We ran r2SCAN+rVV10 on w-ZnO:Cd with Cd at 25% of cation sites ((0001) layer biaxially strained by -3%, one Zn36Cd12O48 quasirandom cell, no configurational averaging) (remark: not checked against measurements) and found that its lattice constant a is 3.220 Å and its lattice constant c is 5.486 Å.